First-principles data

crystal; system; theory; remark; result
Br-Si(111) surface with each top Si atom singly terminated; etch step (*Si)3SiBr + HF(g) → (*Si)3SiF + HBr(g) (HF replacing Br), 1.15 nm² cell; r2SCAN+rVV10; -; "zero-point energy correction to the barrier relative to the adsorbed reactant -0.09 eV; ΔZPE (separated reactants → TS) -0.05 eV; zero-point vibrational energy (ZPVE) correction to the pre-reaction adsorption energy 0.03 eV; zero-point contribution to ΔE_rxn from separated reactants to separated products -0.05 eV"
otherwise hydrogen-terminated 4H-SiC(0001) surface with steps one bilayer high; reaction Cl* + H* → HCl(g) (recombinative desorption) at an atom of a step's edge and a top atom bonded to it (C-Cl and Si-H), 2.62 nm² cell; r2SCAN+rVV10; "other bonds change too; the saddle covers only part of the step; the surface rearranged as it relaxed"; zero-point correction to the activation barrier -0.12 eV
otherwise Cl-passivated Ge(001)-2×1 surface; reaction SiH2Cl2(g) → SiHCl2* + H* (dissociative adsorption) at the two atoms of one dimer (bare Ge and bare Ge), 2.56 nm² cell; r2SCAN+rVV10; -; "ZPE correction to the activation barrier, relative to the adsorbed state -0.06 eV; ZPE(TS) − ZPE(separated reactants) -0.04 eV; zero-point vibrational energy (ZPVE) correction to the adsorption energy of the reactant before it reacts 0.02 eV; difference in zero-point energy between the product and the separated reactants (product minus reactants) 0.02 eV"
hydroxylated (101) surface of α-cristobalite SiO2, 4.9 OH nm⁻², all single silanols; "reaction O-Hf(OEt)3* → O-HfH(OEt)2* + MeCH=O (β-hydride elimination; following O-H* + Hf(OEt)4 → O-Hf(OEt)3* + EtOH; the grafted Hf is bonded to one O and one OH of the surface), 1.63 nm² cell"; r2SCAN+rVV10; the saddle may be that of another motion; zero-point correction to the activation barrier -0.16 eV
otherwise H-passivated Si(001)-2×1 surface; reaction AsH2C(CH3)3(g) → AsHC(CH3)3* + H* (dissociative adsorption) at the two atoms of one dimer (bare Ge and bare Ge), 2.36 nm² cell; r2SCAN+rVV10; -; "ZPE correction to the activation barrier, relative to the adsorbed state -0.08 eV; ZPE(TS) − ZPE(separated reactants) -0.05 eV; zero-point vibrational energy (ZPVE) correction to the adsorption energy of the reactant before it reacts 0.03 eV; difference in zero-point energy between the product and the separated reactants (product minus reactants) 0.01 eV"
bare (0001) surface of β-Si3N4; "etch step *NH2 + *NH → *N + NH3(g) (NH3 forming from NH2 and a neighbouring NH; once the site has reacted with 3 HCl), 1.50 nm² cell"; r2SCAN+rVV10; "the initial surface may have a lower form; the surface is metastable, as it has a lower form"; "zero-point correction to the activation barrier -0.11 eV; ZPE(separated products) − ZPE(reactants) -0.14 eV"
Ru(0001) with 6.0 Cl per nm² on its terrace; etch step *RuCl3 + *Cl → RuCl4(g) (the Ru is an adatom, and takes Cl from the terrace), 1.01 nm² cell; r2SCAN+rVV10; -; zero-point correction to the activation barrier 0.00 eV
bare amorphous HfO2; ligand transfer O* + TiF4 → O-TiF3* + F*, which hands F to a top Hf atom (originally bonded to 5 O), 1.19 nm² cell; r2SCAN+rVV10; "a ligand has nearly transferred in the adsorbed state; one patch of a glass that a learned potential made"; "ZPE correction to the activation energy from the adsorbed state -0.01 eV; ΔZPE_ads (before reaction) 0.05 eV"
GaN(0001), with three Cl for every four top Ga atoms; etch step *GaCl + HCl(g) → *GaCl-Cl + H (on 1 N) (HCl splitting its H-Cl bond), at a site where one N atom starts bonded to Ga at 1.93, Ga at 1.94, Ga at 1.95, Ga at 1.98 Å, 1.05 nm² cell; r2SCAN+rVV10; "the polar slab has an unscreened field; the saddle covers only a later part of the step"; "ZPE correction to the activation energy from the adsorbed state -0.05 eV; ΔZPE of the transition state relative to the separated reactants -0.02 eV"